cubic Cs₂KVBr₆ (Fm3̄m) by TM → formation energy -1.67 eV per atom
monoclinic ordered LiSrAs₀.₇₅P₀.₂₅ (Pm) by HSE03 → calculated band gap 1.60 eV
Ta3MoSe8 (Imm2), +1% uniaxial strain along [100], other dimensions held by rev-vdW-DF2 → density of states within about 0.4 eV of the Fermi level 0.616 states/eV per atom, energy relative to the unstrained cell 0.919 meV/atom, uniaxial stress, positive in tension 1.518 GPa
α-quartz SiO2 (P3221) by HSE → onset of strong absorption (10 per μm) 9.627 eV, reflectance at 589 nm 3.719 %, refractive index at 589 nm 1.478, extinction coefficient at 589 nm 0.000, refractive index at 193 nm 1.563, extinction coefficient at 193 nm 0.000 [expt.: refractive index = 1.5 (quartz, rounded)]
tetragonal ordered CdS₀.₂₅Se₀.₂₅Te₀.₅ (I4̄2m) by Stillinger-Weber (force field) → shear modulus (Hill average) 25.47 GPa, Young's modulus (Hill average) 64.98 GPa, elastic constant C11 74.86 GPa, elastic constant C12 32.50 GPa, elastic constant C13 35.71 GPa, elastic constant C33 77.46 GPa
orthorhombic CuMoO₄ (Cmcm), +2.4% uniaxial deformation along [100], cell otherwise fixed by r²SCAN → net magnetic moment 0.17 μB per atom
SrCuSb2 (P4/nmm) by GGA-PBEsol → volume 25.2 Å³ per atom
rhombohedral LiOsSb₂O₆ (R3), constrained to the LiOsBi₂O₆ lattice by r²SCAN → density of states within about 0.2 eV of the Fermi level 0.520 states/eV per atom
cubic LiGaC₄N₄ (P4̄3m) by HSE → elastic constant C44 5.84 GPa, Poisson's ratio (Hill average) 0.428, longitudinal speed of sound in a polycrystal 4.651 km/s, transverse speed of sound in a polycrystal 1.650 km/s, elastic Debye temperature 202.6 K
tetragonal ordered In₀.₂₅Al₀.₇₅As (I4/mmm) by HSE → density of states within about 0.2 eV of the Fermi level 0.369 states/eV per atom
K4BeAsP (R3m) by GGA-PBEsol → volume 32.5 Å³ per atom
rhombohedral ordered Hg₀.₁₂₅Cd₀.₃₇₅Zn₀.₅Te (R3m), +2.4% shear deformation between [0001] and [11̄00] by GGA-PBEsol → mean electron effective mass 0.05 electron masses